DFT results

We ran DFT (LDA) on trigonal Al$_{5}$GaN$_{6}$ [#156] (remark: doubtful: it includes the strain energy of another functional's geometry) and found that its ΔE$_{f}$ is -1.6 eV per atom.

We ran TPSS on orthorhombic PbSn$_{2}$Si [#25] (remark: doubtful: it includes the strain energy of another functional's geometry) and found that its ΔE$_{f}$ is 0.3 eV per atom.

We ran DFT (PBEsol) on HfFe6Si6 [P6/mmm] (remark: not the ground state; doubtful: it includes the strain energy of another functional's geometry) and found that its ΔE$_{f}$ is -0.6 eV per atom.

When HfZrN2 [P3m1] is calculated with DFT (PBEsol), the ΔE$_{f}$ is -2.0 eV per atom.

We ran DFT (PBEsol) on cubic SnFe$_{3}$C [#221] and found that its ΔE$_{f}$ is 0.0 eV per atom.

When monoclinic ordered Sn$_{0.5}$Si$_{0.5}$O$_{2}$ [#4] is calculated with DFT (PBEsol), the ΔE$_{f}$ is -2.1 eV per atom.

When WTi2V2C5 [R3m] is calculated with DFT (PBEsol) (remark: doubtful: it includes the strain energy of another functional's geometry), the ΔE$_{f}$ is -0.6 eV per atom.

When In4PAsSb2 [R3m] is calculated with PET-OMat-S (machine-learned potential), the ΔE$_{f}$ is -0.1 eV per atom.

When tetragonal ordered Ba$_{0.5}$Ca$_{0.5}$SnO$_{3}$ [#123] is calculated with LAK (remark: doubtful: it includes the strain energy of another functional's geometry), the ΔE$_{f}$ is -2.5 eV per atom.

When rhombohedral ordered ZnS$_{0.2}$Se$_{0.8}$ [#160] is calculated with PET-OMat-S (machine-learned potential), the ΔE$_{f}$ is -0.7 eV per atom.

When orthorhombic CdGaCu [#47] is calculated with DFT (LDA), the ΔE$_{f}$ is 0.0 eV per atom.

When cubic CrSi$_{2}$ (chromium disilicide) [#225] is calculated with MACE-MPA-0 (machine-learned potential), the ΔE$_{f}$ is 0.2 eV per atom. In experiments on CrSi2 (P6222), the formation enthalpy is -23.1 kcal/mol (298 K).

We ran DFT (r2SCAN) on cubic Ni$_{6}$PtFe [#225] (remark: doubtful: it includes the strain energy of another functional's geometry) and found that its ΔE$_{f}$ is -0.1 eV per atom.

When rhombohedral Ni$_{6}$Fe$_{11}$Er$_{2}$ [#166] is calculated with DFT (PBE), the ΔE$_{f}$ is -0.1 eV per atom.

We ran DFT (r2SCAN) on tetragonal GaAlCuSe$_{4}$ [#82] and found that its ΔE$_{f}$ is -0.6 eV per atom.

We ran PBE+D3 on monoclinic ordered Mg$_{0.5}$Zn$_{0.5}$Te [#8] and found that its ΔE$_{f}$ is -0.7 eV per atom.

When Na6NiB4O10 [P-1] is calculated with PBE+U, the ΔE$_{f}$ is -2.4 eV per atom.

We ran DFT (PBE) on trigonal TaZrNbSe$_{6}$ [#156] and found that its ΔE$_{f}$ is -0.6 eV per atom.

We ran DFT (PBEsol) on betaII-lithium orthovanadate and found that its ΔE$_{f}$ is -2.4 eV per atom.

We ran DFT (PBE) on ZrTiTaN3 [P-3m1] (P-3m1 order with 33% unlike pairs) (remark: doubtful: it includes the strain energy of another functional's geometry) and found that its ΔE$_{f}$ is -1.4 eV per atom.

We ran PW91 on rhombohedral AgLiH$_{2}$ [#166] (remark: doubtful: it includes the strain energy of another functional's geometry) and found that its ΔE$_{f}$ is -0.1 eV per atom.

When hexagonal MoTiTe$_{4}$ [#187] is calculated with r²SCAN+rVV10 (remark: doubtful: it includes the strain energy of another functional's geometry), the ΔE$_{f}$ is -0.5 eV per atom.

When HfVO4 [P4/mmm] is calculated with DFT (r2SCAN), the ΔE$_{f}$ is -3.0 eV per atom.

We ran PBE+U on triclinic MnCr$_{2}$Li$_{3}$O$_{6}$ [#2] and found that its ΔE$_{f}$ is -2.3 eV per atom.